{"compound": "CaPtAl4", "space_group": "P21/m, monoclinic", "method": "PBEsol", "density of states within about 0.4 eV of the Fermi level [states/eV per atom]": 0.319}